DFT results

## monoclinic HfO2, substitutional Cd impurity at the Hf site (Cd_Hf), spin magnetic moments of 1 and 0 μB in charge states +1 and 0, respectively
r2SCAN results
remark: the same atoms are lower as another defect; such energies were too low in their lab check
vertical transition energy for radiative electron capture, initial charge state +1: 3.62 eV